InGaZnO4 in a low-density amorphous state at 5.53 g/cm³, O atom (bonded to 4 In; 3.52 Å from the defect) at interstitial H (charge +1; as a hydroxyl; nearest metals Zn at 2.6 Å, In at 2.7 Å, In at 2.8 Å, Ga at 3.2 Å and Ga at 3.2 Å)
functional: HSE06 on r²SCAN geometries
remark: such values missed their lab check; a learned potential made the glass; includes a lasting rearrangement of the glass; the sign means little, as η is near 1
electric quadrupole coupling constant C_Q of the O-17 nucleus: -0.63 MHz